First-principles data

According to DFT-r2SCAN, an interstitial argon atom in cubic Al1 Os1 (space group Pm-3m, no. 221) (ground-state site, Ar next to 4 Al and 2 Os, Os displaced from lattice positions, reference Ar(g)) (remark: not checked against measurements; the small cell strains the interstitial, raising its energy) has an energy of solution ΔE_sol (ZPE not included) of 12.53 eV and a ZPE-corrected solution energy of 12.58 eV.

At the DFT-r2SCAN level, Ta_Ti-doped TiO2 anatase (I41/amd) at 6.25% Ti-site occupancy (1.8×10^21 cm^-3) (regularly spaced neutral dopants, constrained to the pristine r2SCAN cell, no SO coupling) (remark: not checked against measurements) shows a height of the Fermi level above the conduction band bottom for rigid-band doping of the pure crystal to the same free-electron density of 0.449 eV and a N(EF) of the undoped host with rigid bands filled to the same electron concentration of 8.6e+21 per eV per cm³.

At the r²SCAN+rVV10//rev-vdW-DF2 level, dissociation of adsorbed cyclo[C(CH2CH3)CH2CH2CH2CH2] into cyclo[C(CH2CH3)CH2CH2CH2CH]* and H* on Co/Si-terminated CoSi2(110) (remark: the same calculation in rev-vdW-DF2 missed its lab check) shows an energy barrier for the surface reaction from the adsorbed initial state of 0.57 eV.

At the DFT-HSE06 level, a regular Ga-O bond near the interface of Al2SiO5-covered GaN(0001) (0.1 Å into the amorphous Al2SiO5 from interface 1, the Ga face, (0001), of GaN against Al2SiO5, total charge 0, reaction: Ga-O + H2 → Ga-H + H-O) (remark: one path at one site in one model; not checked against measurements) shows a formation energy of the initial state from the neutral site and gas-phase H2 of 0.95 eV and an energy of the transition state with respect to the neutral site plus free H2 of 2.12 eV.

At the DFT-HSE06 level, C on O's site with added H near the interface of amorphous HfO2 on amorphous InGa3Zn2O8 (6.8 Å into the amorphous InGa3Zn2O8 from interface 2) (remark: one site in one model; a metastable level; includes a wider rearrangement of the stack; this method missed its lab check) shows a thermodynamic charge-state transition energy (+2/+1) measured from the valence band top of amorphous InGa3Zn2O8 of 1.45 eV and a thermodynamic charge-state transition energy (0/-1) measured from the valence band top of amorphous InGa3Zn2O8 of 1.75 eV.

According to RPBE-D3//r²SCAN+rVV10, MoF6 adsorbed on amorphous HfO2 with 6.7 F per nm² (coverage 0.84 × 10¹⁴ cm⁻², molecular state) (remark: not checked against measurements; one small patch, and a learned potential made the glass; the surface is metastable, as it has a lower form; a bond of the surface opens) has an electronic adsorption energy ΔE_ads, exothermic negative of -0.69 eV.

At the HSE06 on r²SCAN geometries level, an O atom (of a hydroxyl; neighbours Zn at 1.93 Å (which has 4 O), Zn at 2.08 Å (5 O), Zn at 2.14 Å (5 O); H at 0.976 Å; 0.98 Å from the defect) at interstitial H (charge -1; as a hydroxyl; nearest metals Zn at 2.3 Å, Zn at 2.4 Å, Zn at 2.5 Å, Zn at 2.6 Å and In at 2.8 Å) in amorphous oxide with a metal composition of In:Ga:Zn = 2:1:3 (remark: such values missed their lab check; a learned potential made the glass; metals trap two of the electrons, and in HSE06 such forms are almost never as stable as charge +1; includes a lasting rearrangement of the glass) shows a ¹⁷O quadrupolar coupling constant C_Q of -5.12 MHz and an electric field gradient asymmetry parameter of 0.39.

According to RPBE on r²SCAN geometries, the recoil ejection of MoF from the surface of initially clean Mo(100) with 1.3 F atoms added per nm² (kick along the outward normal to the group MoF as a whole with ligands that it shared with its neighbours, which has 9 Mo-Mo and 1 F-Mo bonds to the surface and whose Mo lies 1.69 Å below the highest atom, 0.79 nm² cell at 0 K) (remark: the same calculation in r2SCAN missed its lab check on differences between elements' cohesive energies) has an energy to remove a neutral MoF fragment to infinity without any relaxation of 6.90 eV.

According to r²SCAN with a full core hole, an O atom (neighbours Ga at 1.83 Å (which has 4 O), Zn at 2.12 Å (5 O), In at 2.19 Å (5 O), Zn at 2.21 Å (5 O)) in amorphous oxide with a metal composition of In:Ga:Zn = 3:2:1 (defect-free, melt-quenched sample 8, broadened by 1 eV, energy scale aligned to the experimental peak of ZnO) (remark: such values missed their lab check; a learned potential made the glass) has an O K-edge onset energy (σ = 0.25 Mb) of 532.21 eV, an intensity-weighted mean energy of the O K-edge absorption (528–548 eV) of 538.49 eV, a location of the 1st of 2 maxima in the O K-edge absorption cross-section of 534.1 eV and an energy of the 2nd of 2 maxima in the oxygen K-edge X-ray absorption spectrum of 542.7 eV.

According to DFT-r2SCAN, the 12 non-hydroxyl O atoms (those within 4 Å of the defect) at interstitial H (charge +1; as a hydroxyl; nearest metals Ga at 2.3 Å, Ga at 2.5 Å, Ga at 2.5 Å, Ga at 2.7 Å and Ga at 3.2 Å) in amorphous In-Ga mixed oxide with a molar In-to-Ga ratio of 1:5 (remark: not checked against measurements; a learned potential made the glass; without the cell's charged background, about 0.2 eV higher per unit of positive charge) has an initial-state ⟨EB(defect) − EB(no defect)⟩ for the O 1s level of the same atoms of 0.05 eV.

According to PBEsol on HSE06 geometries, the calcium–copper complex (Ca_Al–Cu_i) in alpha-Al2O3 (space group R-3c, no. 167) (charge -1, spin 1/2, about C3 symmetry, nucleus: Ca with 9 O at 2.04 to 2.80 Å, part of the defect, 2.7 Å from the atom with the most spin) (remark: this charge is never the stable one; the isotropic part lacks core polarization) has an isotropic hyperfine coupling constant a_iso of ⁴³Ca of -2.94 MHz and an anisotropic ⁴³Ca hyperfine constant b (A∥ = a + 2b) of -0.06 MHz.

According to B2GP-PLYP-D3(BJ)//ωB97X-D3(BJ), the gas-phase dissociative electron attachment e⁻ + SbH2(OSiMe3) → SbH2 + OSiMe3⁻ (remark: not checked against measurements) has a minimum energy thermochemically required for the reaction at 0 K of 0.54 eV.

At the TASK on r²SCAN geometries level, AlSb (space group F-43m) doped with S to 1.1×10²¹ cm⁻³ (6.25% substitution of Sb) (without spin-orbit coupling, r2SCAN+rVV10 cell size and shape kept as before doping, periodically spaced neutral dopants) (remark: not checked against measurements; dopant states pin the Fermi level, so the carrier count is an estimate) shows a dopant-induced VB edge shift (host-core reference) of -0.100 eV, a Bloch character retained by the valence band edge of 90 %, a S contribution to the valence band maximum of 1.0 %, a VBM spin splitting (minority − majority) of 0.007 eV, a shift of the conduction band minimum on doping, referenced to the host atomic cores of -0.204 eV and a spectral weight retained by the conduction band edge of 52 %.

According to DFT-r2SCAN, tetragonal O2 Ti1(101) (space group I41/amd, no. 141) (anatase structure, 17.6 Å slab, relaxed in the 1×1 cell, cut between atomic planes 1.18 Å apart, with O outermost on both sides, for the O atom 0.64 Å below the outermost atom) (remark: may depend on the slab's thickness) has a vertical shift from the bulk lattice site (positive towards the vacuum) of 0.21 Å, a magnitude of the lateral shift from the unrelaxed bulk position of 0.14 Å, a q_Bader of -1.22 e and a minimum O-Ti distance of 1.971 Å.

According to DFT-r2SCAN, an H atom (neighbours In at 1.82 Å (which has 4 O), In at 2.10 Å (4 O); nearest O at 2.61 and 2.71 Å) at an O vacancy holding one H (charge +1; as H on metal; the missing O was bonded to 3 In and 1 Ga; nearest metals In at 2.0 Å, In at 2.1 Å, Ga at 2.4 Å, In at 2.6 Å and In at 3.8 Å) in amorphous In-Ga mixed oxide with a molar In-to-Ga ratio of 1:1 (remark: such values missed their lab check, which had only other elements; a learned potential made the glass) has a C_Q (e²qQ/h) of ²H of 0.051 MHz and an electric field gradient asymmetry parameter of 0.35.

According to DFT-r2SCAN, an isolated 1.6 nm thick (110) slab of tetragonal Si1 Ta2 (space group I4/mcm, no. 140) (15 atomic layers thick, Ta surface and Si subsurface layers on each side, 0.75 Å apart before relaxation) has a separation of atomic planes 1 and 2 from the top after relaxation of 0.204 Å, a separation of atomic planes 2 and 3 from the top after relaxation of 1.025 Å and a separation of atomic planes 3 and 4 from the top after relaxation of 1.294 Å.

At the CCSD(T)//ωB97X-D3(BJ) level, the gas-phase ligand exchange ScHBr2 + AlH3 → ScH2Br + AlH2Br (remark: not checked against measurements) shows a heat of reaction ΔH at 298 K of 71.0 kJ mol⁻¹.

At the PBE0-D3(BJ)/SMD//B3LYP-D4 level, the aqueous cleavage of the Si-O bond of Si(C(CH3)3)(CH3)2-OSiH3 (a cluster model of a silylated oxide or low-k film) by HF2⁻ (3 additional explicit water molecules, 1 M etchant, associative pathway, not the lowest path found) (remark: this method missed its lab check) shows a Gibbs energy of activation at 25 °C taken as the largest increase from the reactants or any preceding minimum of 112.1 kJ mol⁻¹.

At the DFT-PBEsol level, the band of the twist of CH2 bonded to C and Mo (mixed with the rock of CH3 bonded to C; one mode per cell) at the reacting site after the step O-MoCl4* + AlEt3 → O-MoEtCl3* + AlEt2Cl (earlier: MoCl5 binds at O-H and loses Cl as HCl) on α-cristobalite SiO2(101) with 4.9 single silanols per nm² (1.6 nm² cell) (remark: not checked against measurements; another conformer than in r2SCAN+rVV10; the product may have lower forms) shows an IR band intensity per simulation cell (electric field along the surface normal) of 5.0 km/mol.

At the r²SCAN+rVV10 level, the reaction SH* → S* + H* (decomposition of an adsorbed fragment; the group's H moves to a surface Sb atom that is three or more bonds from its site, and its S atom bonds to a surface Sb atom that is bonded to its site) at two bonded surface atoms (Ga-SH and Sb-H) on otherwise clean (110)-oriented GaSb surface (periodic surface cell, 1.58 nm²) (remark: this method missed its lab check on barriers) shows an energy barrier of 1.86 eV and a ΔE‡_rev of 0.12 eV.

At the HSE06 (partly with r²SCAN force constants) + T-matrix and Boltzmann transport level, Na on In's site in ZnInGaO4 (space group R3m) (ordered model, neutral, 1e20 defects/cm³) (remark: the same calculation in r2SCAN missed its lab check; the real, disordered material conducts heat much less well) shows a κ_lat perpendicular to c at 300 K of 18.5 W/mK and a κL ∥ c at 300 K of 13.6 W/mK.

At the DFT-r2SCAN level, Mo on W's site next to interstitial H in 2H-WSe2 (space group P63/mmc) (2H polytype, at the measured lattice, charge +1, Cs symmetry, local vibrational mode: the 3rd highest of 3 found about its light atoms) shows a harmonic frequency shift on replacing the defect's hydrogen with deuterium of -229.7 cm^-1 and a H/D wavenumber ratio in the harmonic approximation on deuteration of the defect of 1.408.

At the ωB97M-V//r²SCAN+rVV10 level, the reaction SiH2(g) → SiH2* (addition to dangling bonds; one Si atom bonds to the bare site) at a bare C atom on otherwise hydrogen-terminated diamond(111) (H bonded to a neighbouring C, A = 0.88 nm² per cell) (remark: not checked against measurements; a structure isn't fully relaxed) shows a ΔE_rxn from the separated reactants to the product of -2.56 eV.

At the DFT-HSE06 level, the aluminum–antimony complex (Al_Ge–Sb_Ge) in argutite (GeO2) (most stable configuration of each charge state) (remark: not checked against measurements) shows a ΔEf (q = 0) at a hydrostatic volume change ΔV/V0 = -1.5% of 131 meV, a ΔEf (q = 0) at a hydrostatic volume change ΔV/V0 = +1.5% of -125 meV, a strain-induced shift in formation energy under -2% in-plane biaxial strain on (001), charge state q = 0 of 205 meV, a strain-induced shift in formation energy under +2% in-plane biaxial strain on (001), charge state q = 0 of -153 meV, a formation energy change ΔE_form of the defect in charge state 0 (uniaxial stress ∥ [100], -1% strain) of 24 meV and a formation energy change ΔE_form of the defect in charge state 0 (uniaxial stress ∥ [100], +1% strain) of -25 meV.

At the TASK level, nitrogen on the oxygen site near the interface of a-Al2O3 on a-InGaZn4O7 (a-Al2O3 side, 2.3 Å from interface 1, site with 4 Al nearest neighbors) (remark: one site in one model; the same calculation in HSE06 missed its lab check) shows an effective electron correlation energy, U_eff, of the defect in charge state 0 of 0.76 eV.

At the HSE06 ΔSCF on r²SCAN+rVV10 geometries level, a C atom (bonded to N and 3 C; C-N 1.51 Å, C-C 1.52 to 1.53 Å) of intact adsorbed SiH2(NHtBu)2 on pristine β-Si3N4(0001) (areal coverage of 0.67 per square nanometer) (remark: not checked against measurements; the surface is metastable, as it has a lower form; partly dissociated, with a bond stretched by over 18%; at best metastable, as a reacted form is lower) shows a core-level C 1s binding-energy shift (relative to C bonded to N and 3 C in gaseous SiH2(NHtBu)2) of 0.20 eV.

At the HSE06 on r²SCAN geometries level, an O atom (bonded to 1 In, 1 Ga and 1 Zn; 2.59 Å from the defect) at an O vacancy (charge 0; the missing O was bonded to 1 Ga and 3 Zn; nearest metals Zn at 1.5 Å, Ga at 1.6 Å, Zn at 2.0 Å, Zn at 2.7 Å and Zn at 3.5 Å) in amorphous oxide with a metal composition of In:Ga:Zn = 1:3:6 (remark: such values missed their lab check; a learned potential made the glass) shows a ¹⁷O quadrupolar coupling constant C_Q of 5.47 MHz.

At the PBEsol ΔSCF on r²SCAN geometries level, an N atom (bonded to 6 Ti at 2.08 to 2.20 Å; 3.0 Å from the defect's centre; 2.1 Å into the electrode from the electrode's outer plane) at an N vacancy (4.2 Å into the electrode from the electrode's outer plane) in a stack of monoclinic HfO2(010) between TiN(001) electrodes (remark: atoms' shifts narrowly missed their lab check; one small model of the interface; the stack has a lower, rebuilt form) shows a ΔEB(N 1s) relative to the same atom in the defect-free system of 0.12 eV, an initial-state N 1s binding energy shift relative to the same atom in the defect-free structure of 0.08 eV and a final-state component of the N 1s CLS vs. the same atom in the defect-free cell of 0.04 eV.

At the RPBE on rescaled r²SCAN geometries level, N bound to the Al vacancy in hexagonal Al1 C1 V2 (space group P63/mmc, no. 194) (remark: not checked against measurements) shows a log₁₀(N_vac/N_host) for a trapped N fraction of 0.5 at T = 100 °C of -5.0, a log₁₀(N_vac/N_host) for a trapped N fraction of 0.5 at T = 400 °C of -3.4 and a log₁₀(N_vac/N_host) for a trapped N fraction of 0.5 at T = 800 °C of -2.6.

At the DFT-r2SCAN level, Sb-site-doped AlSb (F-43m) with 2.7×10²⁰ Ge atoms per cm³ (1.56% of that sublattice) (periodic impurities in the neutral charge state, lattice vectors from r2SCAN+rVV10 before doping) (remark: not checked against measurements) shows a mean linear eigenstrain of the cell of -0.111 %, a relative change in lattice parameter per unit dopant concentration of -4.13 Å3 and a calculated lattice-strain contribution to the doping-induced band gap change of -0.005 eV.

At the HSE06-D3(BJ) on r²SCAN+rVV10 geometries level, single CO on free-standing 1L 1H-MoS2 (one molecule) with one Mo and all six of its S neighbours missing (physisorbed) (remark: the molecule can also react with the sheet) shows a total spin magnetic moment of 6 Bohr magnetons, a maximum magnitude of an atomic moment opposed to the main moment, PAW-sphere integrated of 0.24 Bohr magnetons, a m_max in the PAW sphere of 1.12 Bohr magnetons and a calculated E_gap(Γ) for a sheet supercell of 74 atoms of 0.67 eV.

According to DD-r²SCAN, the fluorine–manganese complex (F_N–Mn_Ga) in wurtzite GaN (space group P63mc, no. 186) (spin magnetic moments of 4 and 5 μB in charge states +2 and +1, respectively) (remark: such values missed their lab check) has a vertical emission energy for radiative electron capture at charge state +2 of 2.04 eV, a Franck-Condon photoionization energy for electron release from charge +1 of 3.50 eV, a vertical emission energy for radiative hole capture at charge state +1 of 0.19 eV and a vertical photoionisation energy for hole release from charge state +2 of 1.65 eV.